Calculated properties

- hydrogen interstitial close to the amorphous Al2O3/amorphous Si3N4 interface, on the a-Si3N4 side, 4.0 Å from interface 2, bonds to N: 1 at charge +1, 1 at charge -1: r2SCAN (remark: one site in one model; one charge is only metastable; the H stays a proton, with its electrons on the stack's own atoms; the same calculation in HSE06 missed its lab check) thermodynamic transition level ε(+1/0) relative to the valence band maximum of amorphous Si3N4 4.42 eV, thermodynamic transition level ε(0/-1) relative to the valence band maximum of amorphous Si3N4 -0.12 eV